Calculated properties

## Ga₂Al₃PAs₄ in Imm2, No. 44
DD-r2SCANH results
calculated widest gap near the Fermi level: 2.235 eV
calculated gap between filled and empty levels: 2.235 eV